Calculated properties

Calculations on LiNbO3 in C2/m (+1% uniaxial strain along [010], other dimensions held) with DFT-PBEsol (remark: doubtful) yield an effective mass of electrons of 3.47 m0. With DFT-PBEsol, we obtain for LuNO₂Zr in Pmma an effective mass of electrons of 0.29 m0. With GLLB-SC, we obtain for Ag₂BrCl₂Li in P3m1 an effective mass of electrons of 0.33 m0. Calculations on As₂BiO₁₀Sb in P1̄ ((100)-plane biaxial strain: +2%) with WC yield an effective mass of electrons of 0.78 m0. Calculations on Cu₂O₂Pb in C2/c (sheared by +2.25% between the [001] and [010] axes) with PW91 yield an effective mass of electrons of 0.41 m0. Calculations on FeAsS in P21/c with DFT (LDA) yield an effective mass of electrons of 2.72 m0. Calculations on N₄PbSi₂ in I4̄2d with RPBE yield an effective mass of electrons of 0.25 m0. With DFT-r2SCAN, we obtain for MgO₅Zn₄ in P3m1 (+3% uniaxial strain parallel to [11̄00]) an effective mass of electrons of 0.25 m0. With SCAN, we obtain for chalcopyrite AgAlTe₂ ((001)-plane biaxial strain: +2.25%) an effective mass of electrons of 0.12 m0. Calculations on γ-Ag₃IS with DFT-r2SCAN yield an effective mass of electrons of 0.19 m0. Calculations on MoO₈TaV in Cm (-2% uniaxial strain parallel to [001]) with DFT-PBEsol yield an effective mass of electrons of 1.10 m0. Calculations on GaInSSe in P3m1 (external pressure of 4 GPa) with PBE+D3(BJ) yield an effective mass of electrons of 0.12 m0.